compound, symmetry, theory, result
HfZrTi2N4, #10, r²SCAN, mean atoms-in-molecules (AIM) basin volume for Hf 10.6 Å^3; mean atoms-in-molecules (AIM) basin volume for Zr 10.9 Å^3; mean atoms-in-molecules (AIM) basin volume for Ti 8.2 Å^3; mean atoms-in-molecules (AIM) basin volume for N 11.9 Å^3
K2CeBr4Cl2, #12, r2SCAN+rVV10, mean atoms-in-molecules (AIM) basin volume for K 23.4 Å^3; mean atoms-in-molecules (AIM) basin volume for Ce 18.0 Å^3; mean atoms-in-molecules (AIM) basin volume for Br 40.0 Å^3; mean atoms-in-molecules (AIM) basin volume for Cl 34.3 Å^3
CsLiOsH6, #8, r²SCAN, mean atoms-in-molecules (AIM) basin volume for Cs 35.6 Å^3; mean atoms-in-molecules (AIM) basin volume for Li 3.6 Å^3; mean atoms-in-molecules (AIM) basin volume for Os 19.2 Å^3; mean atoms-in-molecules (AIM) basin volume for H 8.9 Å^3
NaAsI3, C2/m, r2SCAN+rVV10, mean atoms-in-molecules (AIM) basin volume for Na 10.1 Å^3; mean atoms-in-molecules (AIM) basin volume for As 24.6 Å^3; mean atoms-in-molecules (AIM) basin volume for I 51.2 Å^3
NbPdGe, Pnma, r²SCAN, mean atoms-in-molecules (AIM) basin volume for Nb 15.1 Å^3; mean atoms-in-molecules (AIM) basin volume for Pd 17.0 Å^3; mean atoms-in-molecules (AIM) basin volume for Ge 15.5 Å^3
TiRhAu, Cmcm, r²SCAN, mean atoms-in-molecules (AIM) basin volume for Ti 9.8 Å^3; mean atoms-in-molecules (AIM) basin volume for Rh 16.4 Å^3; mean atoms-in-molecules (AIM) basin volume for Au 20.9 Å^3
Ca3GaBi3, Pnma, r2SCAN+rVV10, mean atoms-in-molecules (AIM) basin volume for Ca 15.7 Å^3; mean atoms-in-molecules (AIM) basin volume for Ga 22.0 Å^3; mean atoms-in-molecules (AIM) basin volume for Bi 48.7 Å^3
BiMnO4, Cmcm, r2SCAN+U, mean atoms-in-molecules (AIM) basin volume for Bi 17.6 Å^3; mean atoms-in-molecules (AIM) basin volume for Mn 7.9 Å^3; mean atoms-in-molecules (AIM) basin volume for O 15.4 Å^3
Zr2AsPS2, #44, r²SCAN, mean atoms-in-molecules (AIM) basin volume for Zr 12.7 Å^3; mean atoms-in-molecules (AIM) basin volume for As 22.1 Å^3; mean atoms-in-molecules (AIM) basin volume for P 21.4 Å^3; mean atoms-in-molecules (AIM) basin volume for S 21.7 Å^3
Yb2GeSe4, #11, r2SCAN+rVV10, mean atoms-in-molecules (AIM) basin volume for Yb 17.1 Å^3; mean atoms-in-molecules (AIM) basin volume for Ge 15.0 Å^3; mean atoms-in-molecules (AIM) basin volume for Se 31.1 Å^3
BaCo3(P2O7)2, P21/c, r2SCAN+U, mean atoms-in-molecules (AIM) basin volume for Ba 23.9 Å^3; mean atoms-in-molecules (AIM) basin volume for Co 9.6 Å^3; mean atoms-in-molecules (AIM) basin volume for P 2.8 Å^3; mean atoms-in-molecules (AIM) basin volume for O 14.4 Å^3
SnWO4, #13, r²SCAN, mean atoms-in-molecules (AIM) basin volume for Sn 23.7 Å^3; mean atoms-in-molecules (AIM) basin volume for W 9.2 Å^3; mean atoms-in-molecules (AIM) basin volume for O 15.0 Å^3